Crystal & System & Functional & Remark & Result \\
\hline
a-InGaZnO$_{4}$ at a low density of 5.53 g/cm³ & O atom (bonded to 3 In and 1 Zn; 3.84 Å from the defect) at an O vacancy (charge 0; the missing O was bonded to 2 In and 1 Ga; nearest metals Ga at 1.2 Å, In at 1.8 Å, In at 2.6 Å, Ga at 3.3 Å and Zn at 3.6 Å) & LAK on r²SCAN geometries & such values missed their lab check; a learned potential made the glass & ¹⁷O C_Q 2.24 MHz \\
amorphous oxide with a metal composition of In:Ga:Zn = 2:1:3 & O atom (bonded to 1 In, 1 Ga and 1 Zn; 3.28 Å from the defect) at an O vacancy holding one H (charge +1; as H on metal; the missing O was bonded to 1 In and 2 Zn; nearest metals Zn at 2.0 Å, Zn at 2.2 Å, In at 2.5 Å, Zn at 3.0 Å and In at 3.1 Å) & DFT-r2SCAN & such values missed their lab check; a learned potential made the glass & ¹⁷O C_Q 4.62 MHz; quadrupolar asymmetry parameter η$_{Q}$ 0.80 \\
amorphous oxide with a metal composition of In:Ga:Zn = 3:1:2 & O atom (bonded to 3 In at 2.03 to 2.20 Å), no defects, quench #6 & LAK on r²SCAN geometries & such values missed their lab check; a learned potential made the glass & ¹⁷O C_Q 2.73 MHz \\
a-In-Zn-O (cation ratio In:Zn = 5:1) & O atom (bonded to 3 In and 1 Zn; 3.88 Å from the defect) at an O vacancy (charge +2; the missing O was bonded to 4 In and 1 Zn; nearest metals Zn at 2.2 Å, In at 2.5 Å, In at 2.6 Å, In at 2.7 Å and In at 2.8 Å) & LAK on r²SCAN geometries & such values missed their lab check; a learned potential made the glass & ¹⁷O C_Q -1.80 MHz \\
amorphous oxide with a metal composition of In:Ga:Zn = 3:1:1 & O atom (bonded to 2 In and 1 Zn; 3.85 Å from the defect) at an O vacancy (charge +2; the missing O was bonded to 2 In and 2 Zn; nearest metals In at 2.0 Å, Zn at 2.3 Å, Zn at 2.3 Å, In at 3.0 Å and Zn at 3.4 Å) & DFT-r2SCAN & such values missed their lab check; a learned potential made the glass; includes a lasting rearrangement of the glass & ¹⁷O C_Q 2.67 MHz; quadrupolar asymmetry parameter η$_{Q}$ 0.87 \\
a-In-Ga-O (cation ratio In:Ga = 1:2) & O atom (bonded to 2 In and 2 Ga; to 2 In and 1 Ga without the defect; 2.96 Å from the defect) at interstitial H (charge -1; as a hydroxyl; nearest metals Ga at 2.3 Å, Ga at 2.5 Å, In at 2.7 Å, Ga at 2.9 Å and In at 3.1 Å) & LAK on r²SCAN geometries & such values missed their lab check; a learned potential made the glass; metals trap two of the electrons, and in HSE06 such forms are almost never as stable as charge +1 & ¹⁷O C_Q 3.16 MHz \\
amorphous form of In$_{2}$O$_{3}$ & O atom (bonded to 3 In at 2.08 to 2.21 Å), no defects, quench #2 & r²SCAN with semicore states & such values missed their lab check; a learned potential made the glass & ¹⁷O C_Q 5.68 MHz \\